Calculated properties

With MACE-MPA-0 (machine-learned potential), we obtain for neutral antisite nickel on the germanium sublattice ($\mathrm{Ni_{Ge}}$) in Zr$_{3}$Ni$_{4}$Ge$_{2}$Si$_{2}$ in C2/m (33-atom cell, μ$_{i}$ = μ$_{i}$(pure element)) a formation enthalpy of 1.1 eV. With LDA, we obtain for a 2D form of NbTeI$_{3}$ in P2/c (2L) an average electron effective mass of 0.73 m₀. With rMS-RPBEl, we obtain for BaMgS$_{2}$O$_{8}$ in R$\bar{3}$ a calculated widest gap in the density of states around E$_{F}$ of 6.977 eV and a calculated electronic gap between occupied and empty levels of 6.977 eV. Calculations on an Al_Fe center in Fe1 Ir1 Pt6 in C2/m (1 in 4) with PBEsol yield a length of lattice vector a of 5.457 Å, a length of lattice vector b of 5.456 Å, a lattice parameter c of 8.293 Å, an average nearest-neighbor distance at the 12-coordinate dopant site of 2.705 Å and a ΔV/V (per-atom volumes) of 0.221 %. With LDA, we obtain for Ag$_{5}$Pb$_{2}$O$_{6}$ in P$\bar{3}$1m an electronic density of states near the Fermi level (within about 0.4 eV) of 0.112 states/eV per atom. With HISS, we obtain for PtNi$_{3}$Zn$_{4}$ in Pmmm an electronic density of states near the Fermi level (within about 0.4 eV) of 0.213 states/eV per atom. Calculations on the BaSr$_{2}$Cu (11$\bar{2}$0) surface in R$\bar{3}$m (4.3 Å thick film) with r2SCAN+SOC (remark: doubtful: it includes the strain energy of another functional's geometry) yield a specific surface energy of 0.5 J/m². Calculations on Ti substituting for Sn in ilmenite-type ZnSnO3 in R-3 (1 in 8) with LDA (remark: doubtful: it includes the strain energy of another functional's geometry) yield a ΔE$_{sub}$ of -4.6 eV.